Computed values

Ca5MgSe6 in Cm was studied in rMS-RPBEl (remark: doubtful: it includes the strain energy of another functional's geometry), where its mixing energy relative to MgSe and CaSe in the F-43m structure equals 14.02 meV per atom.

CaMg5Se6 in Cm was studied in hybrid DFT (HSE06) (remark: doubtful: it includes the strain energy of another functional's geometry), where its mixing energy relative to MgSe and CaSe in the F-43m structure equals 14.24 meV per atom.